DFT results

Bi2W4SeS7Cl6 [P3]
functional: DFT-r2SCAN
density: 5.61 g/cm³
energy above competing phases: 28 meV/atom
cohesive energy: 4.33 eV/atom

SiC [Pmn21]
functional: DFT-r2SCAN
magnetic moment: 0.0 μB/atom

Zr2RuPd2Bi2 [#139]
functional: DFT-r2SCAN
bulk modulus: 51 GPa

TiRu3Al2 [#164], slab: large
functional: DFT-r2SCAN
adsorption energy of F by r2SCAN: -1.46 eV